Simulation summary

Calculations on Nb on Ga's site in beta-Ga2O3 (space group C2/m) (charge +1, spin 1/2, on the Ga site with 6 O at a mean 2.00 Å, about Cs symmetry) with PBEsol on HSE06 geometries yield a total net spin on gallium atoms of 0.08 electrons, a total net spin on niobium atoms of 0.70 electrons and a total net spin on oxygen atoms of 0.22 electrons.